{"compound": "WMoGe2As2", "space_group": "Cm", "system": "temperature: 300", "method": "Boltzmann equation in the hybrid HSE06", "κl,avg (HSE06, T = 300 K) [W/m·K]": 20.3, "HSE06-BTE phonon thermal conductivity at 300 K, minimised over all directions [W/m·K]": 17.94, "lattice thermal conductivity anisotropy ratio κ_max/κ_min at 300 K (BTE, HSE06)": 1.21, "κC/(κP + κC) at 300 K (phonon BTE, HSE06) [%]": 0.22}
{"compound": "tetragonal BAs", "space_group": "P42/mnm, #136", "method": "r2SCAN", "mass density [g/cm^3]": 4.92, "decomposition energy (negative if stable) [meV atom⁻¹]": 154, "cohesive energy [eV/atom]": 4.50, "lab value": "BAs (zincblende, F-43m): density = 5.22 g/cm³ (300 K)"}
{"compound": "MgBe3GeN4", "space_group": "P3m1", "system": "start: r²SCAN", "method": "G0W0 from r2SCAN", "smallest direct quasiparticle gap from G0W0 on top of r2SCAN [eV]": 3.23, "Eg,dir − Eg (G0W0 on r2SCAN) [eV]": 0.00}
{"compound": "cubic Rh7Sc4As6", "space_group": "Im-3m, #229", "method": "Meep, on r2SCAN", "365 nm extinction ratio as a wire-grid polarizer [dB]": 34.9, "TM transmittance of the wire-grid polarizer at 365 nm [%]": 64}